We ran DFT (PBEsol) on RuNiAgAl (F-43m) and found that its DOS near EF (about ±0.2 eV) is 1.077 states/eV per atom and its average band velocity magnitude at EF is 2.502 10⁵ m/s.

When BiAlO3 (R3m) is calculated with DFT (PBE) (remark: doubtful: it includes the strain energy of another functional's geometry), the formation enthalpy is -2.0 eV atom⁻¹.

We ran vdW-DF-cx on Ba2SrHf3O9 (Amm2) (same cell size and shape as Ba2SrTi3O9) and found that its calculated Eg^dir is 3.673 eV.

We ran DFT (PBEsol) on a 2D slab of WMoO6 (in-plane εxx = εyy = -1.6%) (remark: doubtful) and found that its electron work function is 8.7 eV.

We ran DFT (PBE) on HfTi3O8 (Cmmm) (biaxial ε∥ = +4.5%, (010) plane) and found that its maximum distance from Hf to its first-shell neighbors is 2.142 Å and its strain perpendicular to the (010) plane is -1.381 %.

When EuZnAlP2 (P21/m) (uniaxial ε_[010] = +2.25%, ε⊥ = 0) is calculated with DFT (PBE), the maximum atom-resolved spin moment is 6.549 Bohr magnetons and the longitudinal stress in uniaxial tension (+) or compression (−) is 2.264 GPa.

We ran HSE06@PBE on a 2D slab of germanium selenide (GeSe) (same cell size and shape as GeS) and found that its electron affinity χ is 3.4 eV.

When SrPbHf2O6 (P4/mmm) (same cell size and shape as SrPbTi2O6) is calculated with SCAN (remark: doubtful), the effective mass of electrons is 0.81 m0.